Simulation summary

## NbFe6Ge6 (P6/mmm), (10-11) surface, 3.8 Å film
DFT (PBE) results
specific surface energy: 1.30 J/m2